According to r2SCAN, SrRh5As2 (Immm, no. 71) has a field gradient Vzz (Sr) of 2.33 ×10²¹ V/m², a field gradient's asymmetry (Sr) of 0.93, a quadrupole coupling size (Sr) of 17.2 MHz, a highest NQR line (Sr) of 2.65 MHz, a field gradient Vzz (As) of 10.3 ×10²¹ V/m² and a field gradient's asymmetry (As) of 0.03.

At the r2SCAN level, Cs3SmF6 (C2/m, no. 12) shows a hole mass (at 5° from the normal to the bc plane) of 2.4 m_e, a hole mass (along b) of 21 m_e and a hole mass (at 5° from c) of 24 m_e.

At the r2SCAN level, TiMnIrGa (I-4m2, no. 119) shows a net moment of 0.00 μB per atom.

According to r²SCAN+rVV10, SrCuPS4 (I-4) has an electron mass (in the ab plane) of 2.4 m_e and an electron mass (along c) of 2.3 m_e.

According to r2SCAN, MoNi12Sn3 (P4/mmm, no. 123) (remark: metallic, and in good metals electrons carry most of the heat) has a bulk over shear modulus of 2.27, a longitudinal sound speed of 5.69 km/s, a transverse sound speed of 3.00 km/s, a mean sound speed of 3.35 km/s, a Debye temperature of 432 K and a minimum lattice thermal conductivity of 1.2 W/(m K).

According to r²SCAN+U, CoFeRhO4 (P4122) has an electron mass (along c) of 14 m_e.

According to r²SCAN+rVV10, Y4BiPSe2 (P2/m) has an interband ε2 (0.5 eV) of 15, an interband ε2 (0.75 eV) of 4.7, an interband ε2 (1 eV) of 2.9, an interband ε2 (1.25 eV) of 8.0, an interband ε2 (1.5 eV) of 4.9 and an interband ε2 (2 eV) of 5.2.

According to r²SCAN+rVV10, C8H14B2F8N2 (P21/c, no. 14) has a quadrupole coupling size (N) of 0.395 MHz and a highest NQR line (N) of 0.314 MHz.